Ta3WMo2 (space group Amm2) | EAM (force field) | V/N 17 Å³/atom